Calculated properties

[r²SCAN ΔSCF] monoclinic HfO2 in P21/c, N on O's site next to Nb on Hf's site, charge 0, on the O site with 4 Hf at 2.14 to 2.25 Å, atom: Nb with 1 N at 1.94 Å and 6 O at 1.98 to 2.24 Å, part of the defect (remark: such values missed their lab check, which had only other elements): ΔEB(Nb 3d) relative to Nb_Hf (q = +1) = -0.98 eV, initial-state component of the Nb 3d XPS chemical shift, referenced to niobium substituting for hafnium in the +1 charge state = -0.88 eV, final-state component of the Nb 3d CLS (vs. Nb_Hf with q = +1) = -0.10 eV